First-principles data

PBEsol gives monoclinic ordered Sn0.25Ge0.25Si0.5O2 (C2) (+1.2% biaxial strain in the (001) plane) a hole effective mass (harmonic mean over directions) of 3.402 m₀, a strain energy of 0.070 meV/atom and a mean in-plane stress σ∥ (positive = tensile) of 0.385 GPa.

PBE gives tetragonal SrWO4 (I41/a) (at 6 GPa) a hole effective mass (harmonic mean over directions) of 2.388 m₀.

LDA gives ScInN2 (P4/mmm) (+0.5% uniaxial strain along [110]) (remark: doubtful) a hole effective mass (harmonic mean over directions) of 0.499 m₀.

LAK gives tetragonal Tl2CsScF6 (I4/m) (at 2 GPa) (remark: doubtful) a hole effective mass (harmonic mean over directions) of 2.124 m₀.

PBEsol predicts that rhombohedral ordered MgAl0.5Ga1.5O4 (R-3m) has a hole effective mass (harmonic mean over directions) of 1.398 m₀.

GLLB-SC predicts that tetragonal ordered Hf0.5Ti0.5O2 (P-4m2) (at 3 GPa) (remark: doubtful) has a hole effective mass (harmonic mean over directions) of 1.889 m₀.

mBJ predicts that monoclinic Li2TeO3 (Cc) (+1% biaxial strain in the (100) plane) (remark: doubtful) has a hole effective mass (harmonic mean over directions) of 2.453 m₀.

PBE predicts that Sr2Bi2O4BrCl (Amm2) (-2.25% biaxial strain in the (001) plane, other dimensions held) has a hole effective mass (harmonic mean over directions) of 2.485 m₀, a strain energy of 9.993 meV/atom and a mean in-plane stress σ∥ (positive = tensile) of -3.250 GPa.

PBE gives Sc2GaAlO6 (R3) (remark: doubtful) a hole effective mass (harmonic mean over directions) of 1.327 m₀.

PBEsol predicts that orthorhombic ordered AlAs0.5Sb0.5 (Pmn21) (-4.5% uniaxial strain along [010], other dimensions held) (remark: doubtful) has a hole effective mass (harmonic mean over directions) of 0.311 m₀.

MS2 predicts that Mg2LaTaO6 (R-3) (+2% biaxial strain in the (0001) plane) (remark: doubtful) has a hole effective mass (harmonic mean over directions) of 1.380 m₀.

PBE predicts that tetragonal ordered Ge0.5Sn2.5N4 (I-4) (remark: doubtful: the gap is so narrow that the bands may be inverted) has a hole effective mass (harmonic mean over directions) of 1.698 m₀.

PBEsol gives trigonal ordered Mg0.5Zn0.5S0.75Se0.25 (P3m1) a hole effective mass (harmonic mean over directions) of 0.410 m₀.

PBE predicts that tetragonal LaYAl2O6 (I-42m) has a hole effective mass (harmonic mean over directions) of 1.078 m₀.

PBE predicts that α-TeO2 (P41212) (-3.6% uniaxial strain along [110], other dimensions held) has a hole effective mass (harmonic mean over directions) of 1.781 m₀.

r2SCAN+D3(BJ)-ATM gives triclinic Sn3ZnO4 (P-1) a hole effective mass (harmonic mean over directions) of 0.961 m₀ and a relative energy vs. the Pmm2 ordering with 35% heteroatomic pairs of -9.290 meV/atom.

LDA predicts that trigonal In2AlP2As (P3m1) has a hole effective mass (harmonic mean over directions) of 0.114 m₀.

LDA predicts that rhombohedral La5YO9 (R3) (+3.6% biaxial strain in the (0001) plane) has a hole effective mass (harmonic mean over directions) of 2.046 m₀.

GLLB-SC gives a sheet of ScSbSeTe2 a hole effective mass (harmonic mean over directions) of 0.265 m₀.

PW91 predicts that rhombohedral ordered LiTa0.5Nb0.5Se3 (R3) has a hole effective mass (harmonic mean over directions) of 0.488 m₀.

PBE predicts that SnGe4SiN8 (C2/m) (+1.2% biaxial strain in the (010) plane) has a hole effective mass (harmonic mean over directions) of 0.785 m₀, a strain energy of 4.034 meV/atom and a mean in-plane stress σ∥ (positive = tensile) of 5.598 GPa.

GLLB-SC gives orthorhombic ordered Ge0.5Si0.5O2 (Imm2) (at 2.5 GPa) (remark: doubtful) a hole effective mass (harmonic mean over directions) of 2.293 m₀.

PBE gives GeZrO3 (Pnma) a hole effective mass (harmonic mean over directions) of 1.725 m₀.

PBEsol gives Li2GeMoO6 (R-3) a hole effective mass (harmonic mean over directions) of 1.914 m₀, a Voigt–Reuss–Hill shear modulus of 107.9 GPa, a modulus of elasticity (Hill average) of 264.9 GPa, a second-order elastic constant C11 of 305.0 GPa and a second-order elastic constant C12 of 62.40 GPa.

WC gives orthorhombic ordered BaZr0.5Ti0.5O3 (Pmm2) (+1.5% uniaxial strain along [001]) (remark: doubtful) a hole effective mass (harmonic mean over directions) of 1.281 m₀.

r2SCAN predicts that monoclinic ordered Sn0.75Si0.25O2 (C2/m) (+1% biaxial strain in the (001) plane, other dimensions held) has a hole effective mass (harmonic mean over directions) of 1.530 m₀, a strain energy of 3.131 meV/atom and a mean in-plane stress σ∥ (positive = tensile) of 5.119 GPa.

AM05 gives Zr2HfO6 (P-3m1) a hole effective mass (harmonic mean over directions) of 0.708 m₀.

PBE predicts that rhombohedral PbSrNF (R3m) has a hole effective mass (harmonic mean over directions) of 1.930 m₀.

PBEsol gives InGa5As6 (R3) (on the lattice of InGa5P6) a hole effective mass (harmonic mean over directions) of 0.158 m₀.

PBEsol gives tetragonal ordered W0.75Mo0.25O3 (I4mm) (+0.75% biaxial strain in the (100) plane) (remark: doubtful) a hole effective mass (harmonic mean over directions) of 1.678 m₀.

PBE+U predicts that AgCo7O8 (R-3m) (remark: doubtful) has a hole effective mass (harmonic mean over directions) of 1.376 m₀.

PBE+D3 gives monoclinic ordered SnSe1.25S0.75 (Cm) (+1% uniaxial strain along [100], other dimensions held) (remark: doubtful) a hole effective mass (harmonic mean over directions) of 0.744 m₀.